Simulation summary

Task: estimate the ωB97M-V//ωB97X-D3(BJ) result for the gas-phase oxidative addition Ir(hfac)(CO) + NH3 → IrH(hfac)(NH2)(CO) (hfac: hexafluoroacetylacetonate) (remark: this method missed its lab check on activation energies).
Answer: ΔH‡ (298 K, singlet path, vs. separated reactants) -71.2 kJ mol⁻¹